At the LAK ΔSCF on r²SCAN geometries level, a Ti atom (bonded to 4 O at 1.75 to 2.37 Å and 3 N at 2.13 to 2.39 Å; bonded to the added N; 0.9 Å outside the electrode's outer plane) at interstitial N (in the electrode's outer plane) in a stack of MIM structure with a monoclinic HfO2(010) dielectric, TiN(001) electrodes and 7.5 × 10¹⁴ cm⁻² of excess O (remark: atoms' shifts narrowly missed their lab check; one small model of the interface; includes a wider rearrangement of the stack) shows a Ti 2p core-level shift relative to the same atom in the defect-free structure of -0.03 eV.

According to PBEsol ΔSCF on r²SCAN geometries, a substitutional C impurity at the O site neighboring a substitutional Ti impurity at the Ga site in beta-Ga2O3 (charge +1, on the O site with 3 Ga at 1.84 to 1.94 Å and the Ga site with 6 O at 1.94 to 2.07 Å, atom: Ti with 5 O at 1.90 to 2.14 Å and 1 C at 2.04 Å, part of the defect) (remark: such values missed their lab check, which had only other elements; less sure, as charge may have moved towards the hole) has a Ti 2p core-level shift with respect to Ti_Ga in the +1 charge state of -1.10 eV.